| compound | space group | theory | result | observed |
|---|---|---|---|---|
| CsGdCdSe3 | Cmcm | HSE | theoretical smallest direct band-gap energy Eg,dir 3.07 eV | band gap 2.54 eV (single crystal, (001) face) |
| orthorhombic ZrSrO3 | Pnma, No. 62 | r²SCAN | lattice thermal conductivity κa at 300 K from r2SCAN BTE calculations 3.81 W/m·K; lattice contribution to the thermal conductivity along b at 300 K (Boltzmann transport, r2SCAN meta-GGA) 3.93 W/m·K; lattice contribution to the c-axis thermal conductivity at 300 K from Boltzmann transport theory at the r2SCAN level 3.70 W/m·K; phonon MFP at 50% of cumulative κL at 300 K from the Boltzmann transport equation with r2SCAN 20.0 nm; isotope-pure κph at T = 300 K, averaged over directions (BTE, r2SCAN) 3.84 W/m·K; proportion of heat-carrying phonon scattering due to four-phonon interactions in an r2SCAN BTE calculation at 300 K 10.5 % | thermal conductivity 0.0226 W/(cm K) (ceramic, 298.2 K, 88% dense) |